When LiGaS2 in P-3m1 is calculated with PET-OMAD-S+D3(BJ) (machine-learned potential), the ΔH$_f$ is -1.07 eV per atom.

When BaO$_6$SrTiZr in No. 6 (1 + 1 superlattice) is calculated with rigid-ion Morse (force field) (remark: doubtful), the θ$_D$ from elastic constants is 585.3 K.

When a nanosheet of bismuth telluride Bi$_2$Te$_3$ is calculated with rev-vdW-DF2, the valence band maximum below the vacuum level is 5.57 eV.

We ran HSE06 on a sheet of ScBiSe2Te (two layers, parallel, Te over a deeper Se) (remark: doubtful: the step to a band edge, which was taken from another method's bands, may not hold here) and found that its calculated VBM–CBM gap is 0.34 eV.

When the magnesium cadmium telluride MgCdTe$_2$ in No. 115 is calculated with GW (G0W0@PBEsol), the calculated VBM–CBM gap is 2.37 eV.

We ran PBEsol on delafossite ScAgO2 in R-3m and found that its mean atomic volume is 13.6 Å^3/atom.

We ran PBE+D3(BJ) on Mg4S2TeSe in R3m (1 + 1 superlattice) (remark: doubtful: it includes the strain energy of another functional's geometry) and found that its ΔH$_f$ is -1.22 eV per atom.

We ran PBE+D3(BJ) on a nanosheet of indium sulfide InS (two layers, turned 180°, S over a hollow) and found that its electron affinity (EA) is 4.70 eV.